{"formula": "H/Ge(100)-(2×1) with H-Ge-Ge-H dimers", "case": "etch step (*Ge)2(*GeH)GeH + N2O(g) → (*Ge)2GeH-O-*GeH + N2(g) (N2O inserting O into the Ge-Ge dimer bond), 1.28 nm² supercell", "xc": "rev-vdW-DF2//r2SCAN+rVV10", "remark": "r2SCAN+rVV10 missed its lab check on barriers; a lower path may exist", "activation barrier relative to the adsorbed reactants [eV]": 1.40, "ΔETS vs. isolated reactants [eV]": 1.26, "backward activation energy Ea,b (adsorbed products as reference) [eV]": 4.01, "ΔE_overall (maximum of later-state minus earlier-state energy, incl. desorption) [eV]": 1.40}
{"formula": "(101̄0) surface of β-Si₃N₄ covered by 4.5 NH₂ and 4.5 NH per nm²", "case": "reaction NH2* + H2S → SH* + NH3 (surface group's replacement), surface cell area 1.32 nm²", "xc": "ωB97M-V//r2SCAN+rVV10 with a CCSD(T) cluster correction", "remark": "not checked against measurements", "forward activation energy, maximum minimum-to-transition-state rise [eV]": 0.99}
{"formula": "bare WC(0001), ending in W", "case": "etch step CH3Cl(g) → CH3 (on 3 W) + Cl (on 3 W) (CH3Cl breaking its C-Cl bond), 0.88 nm² cell", "xc": "rev-vdW-DF2//r2SCAN+rVV10", "remark": "not checked against measurements", "activation barrier relative to the adsorbed state [eV]": 0.22, "ΔETS (relative to the separated reactants) [eV]": -0.44, "reverse barrier [eV]": 3.26}
{"formula": "α-cristobalite SiO2(101) with 4.9 single silanols per nm²", "case": "reaction O-H* + SnBr4 → O-SnBr3* + HBr (first ligand exchange), 1.63 nm² cell", "xc": "RPBE//r2SCAN+rVV10", "remark": "r2SCAN+rVV10 missed its lab check on barriers", "energy barrier relative to the adsorbed reactants [eV]": 1.14, "ΔETS (vs. separated reactants) [eV]": 1.46, "reverse energy barrier from the product state before desorption [eV]": 0.61, "effective activation barrier E_eff (maximum height of any state above any preceding state, desorption included) [eV]": 1.46}
{"formula": "hydroxylated monoclinic HfO₂(1̄11), with 2.3 terminal OH and 2.3 bridging OH per nm²", "case": "reaction O-H* + GaCl3 → O-GaCl2* + HCl (first ligand exchange), 1.31 nm² surface cell", "xc": "HSE06-D3(BJ)//r2SCAN+rVV10", "remark": "r2SCAN+rVV10 missed its lab check on barriers; a higher saddle may lie on the way", "energy barrier relative to the adsorbed reactants [eV]": 1.35, "ΔETS (vs. separated reactants) [eV]": -1.47, "reverse activation energy from an intermediate [eV]": 0.86, "effective activation barrier E_eff (maximum height of any state above any preceding state, desorption included) [eV]": 1.41}
{"formula": "fluorinated (1̄11) surface of monoclinic ZrO₂ with 18.0 F atoms per nm²", "case": "ligand transfer F* + Ga(CH3)3 → CH3* + GaF(CH3)2, which hands CH3 to a top Zr atom (originally bonded to 5 F and 3 O), surface unit cell of 1.33 nm²", "xc": "RPBE//r2SCAN+rVV10", "remark": "r2SCAN+rVV10 missed its lab check on barriers; a lower path may exist; the starting site has a lower form; the surface is metastable, as it has a lower form", "activation barrier relative to the adsorbed state [eV]": 0.87, "ΔETS (relative to the separated reactants) [eV]": 1.14, "transition-state energy relative to the adsorbed products [eV]": 0.57}
{"formula": "otherwise H-covered Ge(001)-2×1", "case": "reaction I* + H* → HI(g) (recombinative desorption) at neighbouring atoms of two dimers in one row (Ge-I and Sn-H), 2.56 nm² cell", "xc": "rev-vdW-DF2//r2SCAN+rVV10", "remark": "r2SCAN+rVV10 missed its lab check on barriers; no saddle was found", "activation energy [eV]": 1.82}
{"formula": "clean (100) surface of ZrN", "case": "etch step *Zr + *NH2 + HCl(g) → *Zr-Cl + NH3(g) (HCl turning NH2 into NH3; once the site has reacted with 2 HCl), surface unit cell of 1.36 nm²", "xc": "rev-vdW-DF2//r2SCAN+rVV10", "remark": "not checked against measurements; a barrierless path may exist; a higher saddle may lie on the way; the saddle covers only a later part of the step", "activation barrier relative to the adsorbed state [eV]": 0.38, "ΔETS (relative to the separated reactants) [eV]": -0.41}
{"formula": "HfAl₂O₅ glass", "case": "reaction Al-O + H2 → Al-H + H-O of one molecule with one Al-O bond, breaking one 1.8 Å bond, chosen for its low saddle-point energy, between an attacked Al with 4 O ligands and a leaving O linking 3 Al at 120° and 131° to the bond", "xc": "rev-vdW-DF2 on r2SCAN+rVV10 geometries", "remark": "barely checked against measurements; a learned potential made the glass; other bonds change too; probably about 0.2 eV too low, to judge by coupled cluster on molecules; the search is unsure in glasses with a metal", "barrier to reaction from the molecule's energetically most favourable state beside the bond [eV]": 0.28}
{"formula": "4H-SiC(000-1), with one H on each top C atom", "case": "etch step (*Si)2CH2 + H(g) → (*Si)CH3 + *Si• (H• breaking the C-Si back bond, from the C side; once the site has reacted with 1 H2), 0.98 nm² cell", "xc": "HSE06-D3(BJ)//r2SCAN+rVV10", "remark": "this method missed its lab check on barriers; a lower path may exist; for an etchant aimed at that atom, though a free one may go elsewhere; on the hexagonally stacked one of this polytype's two terraces; semilocal DFT tends to lower or remove radicals' barriers", "activation barrier relative to the adsorbed reactants [eV]": 0.41, "ΔETS vs. isolated reactants [eV]": 0.38, "reverse barrier [eV]": 1.88, "effective barrier (largest energy rise from an earlier to a later state along the pathway) [eV]": 0.41}
{"formula": "Si(100)-2×1 fully terminated by H–Si–Si–H dimers", "case": "reaction Si-H* + PO(OMe)3 → Si-PO(OMe)2* + MeOH (ligand exchange on a hydrogen-ended surface), 1.18 nm² surface cell", "xc": "r2SCAN+rVV10", "remark": "not checked against measurements", "energy barrier relative to the adsorbed reactants [eV]": 2.76, "ΔETS (vs. separated reactants) [eV]": 2.27, "reverse energy barrier from the product state before desorption [eV]": 2.19, "effective activation barrier E_eff (maximum height of any state above any preceding state, desorption included) [eV]": 2.76}
{"formula": "Si₀.₅Ge₀.₅(100) surface with every dimer capped by OH at Si and H at Ge, on alternating sides of the row", "case": "reaction O-H* + SiH3(NiPr2) → O-SiH3* + HNiPr2 (first ligand exchange), surface cell area 1.22 nm²", "xc": "ωB97M-V//r2SCAN+rVV10", "remark": "r2SCAN+rVV10 missed its lab check on barriers; one random arrangement of the alloy", "activation barrier relative to the adsorbed state [eV]": 0.45, "energy of the transition state above the separated reactants [eV]": -0.31, "energy barrier of the reverse surface reaction, from adsorbed products [eV]": 0.97, "ΔE‡_overall, largest rise from any state to a subsequent one, desorption step included [eV]": 0.45}